DFT results

SiP2 in Cmm2 by r²SCAN+rVV10 → density 2.75 g/cm³, cohesive energy 4.01 eV/atom, states at Fermi level 0.191 per eV per atom
LiBaH3 in Pm-3m by r²SCAN → formation energy -0.63 eV per atom